Computed values

compound	space group	case	theory	CBM effective mass [mₑ]
PbSnO3	Pm-3m, #221	using the PbTiO3 cell parameters	GGA-PBEsol	0.31
KSrCO3F	P-6m2	-	r²SCAN	0.61